According to transition-state theory on HSE06-D3(BJ)//r2SCAN+rVV10, the reaction OH* + HCOOH → O2CH* + H2O on a-HfO2 (6.7 OH/nm²) (at a gas pressure of 10 Pa, in a 1.19 nm² simulation cell) (remark: r2SCAN+rVV10 missed its lab check on sticking probabilities; an upper limit; no saddle was found; one patch of a glass that a learned potential made) has a log₁₀ of the net reaction rate per surface site (s⁻¹) at 150 °C, side reactions ignored of 4.6, a log₁₀ of the net reaction rate per surface site (s⁻¹) at 250 °C, side reactions ignored of 4.5, a log₁₀ of the net reaction rate per surface site (s⁻¹) at 350 °C, side reactions ignored of 4.5 and a log₁₀ of the net reaction rate per surface site (s⁻¹) at 450 °C, side reactions ignored of 4.5.
At the transition-state theory on r2SCAN+rVV10 level, the reaction Hf(MeCp)2Me(OMe) → Hf(MeCp)2(OMe)* + Me* (Hf(MeCp)2Me(OMe) = methoxo(methyl)bis(methylcyclopentadienyl)hafnium) at a full inhibitor layer of 3-hexyne (bound by hexyne → C6H9* + ½ H2; 3.4 per nm²) on clean W(110) (at a gas pressure of 10 Pa, in a 1.48 nm² simulation cell) (remark: not checked against measurements; a product has no bond to the surface, and might desorb; with estimated vibrations) shows a log₁₀ of the net reaction rate per surface site (s⁻¹) at 150 °C, side reactions ignored of -32.0, a log₁₀ of the net reaction rate per surface site (s⁻¹) at 250 °C, side reactions ignored of -26.9 and a log₁₀ of the net reaction rate per surface site (s⁻¹) at 350 °C, side reactions ignored of -23.4.
At the transition-state theory on rev-vdW-DF2//r2SCAN+rVV10 level, the reaction [C4H9S]* + Ru(dmpd)2 → dmpd* + [C4H9S]Ru(dmpd) (Ru(dmpd)2 = bis(2,4-dimethylpentadienyl)ruthenium) at a full inhibitor layer of butanethiol (bound by BuSH → C4H9S* + ½ H2; 5.7 per nm²) on clean Ru(0001) (at a gas pressure of 10 Pa, in a 1.57 nm² simulation cell) (remark: not checked against measurements; a surface atom is drawn up, over an unknown barrier; an inhibitor lifts off the surface, over an unknown barrier; from a constrained structure, not a true saddle; the final products' energy is unknown; with estimated vibrations) shows a log₁₀ of the net reaction rate per surface site (s⁻¹) at 150 °C, side reactions ignored of -88.0, a log₁₀ of the net reaction rate per surface site (s⁻¹) at 250 °C, side reactions ignored of -71.7 and a log₁₀ of the net reaction rate per surface site (s⁻¹) at 350 °C, side reactions ignored of -60.6.
At the transition-state theory on r2SCAN+rVV10 level, the reaction O-H* + IiPr → O* and (IiPr·H)* (IiPr = 1,3-diisopropylimidazol-2-ylidene) on a-SiO2 (4.1 OH/nm²) (at a gas pressure of 10 Pa, in a 1.45 nm² simulation cell) (remark: this method missed its lab check on sticking probabilities; no saddle was found; one patch of a glass that a learned potential made; the product can fall back, so it assumes a further step that takes 1 s; the reference surface relaxed to a lower form; the slab has a lower form) shows a log₁₀ of the net reaction rate per surface site (s⁻¹) at 150 °C, side reactions ignored of 4.3, a log₁₀ of the net reaction rate per surface site (s⁻¹) at 250 °C, side reactions ignored of 4.3, a log₁₀ of the net reaction rate per surface site (s⁻¹) at 350 °C, side reactions ignored of 3.6 and a log₁₀ of the net reaction rate per surface site (s⁻¹) at 450 °C, side reactions ignored of 1.1.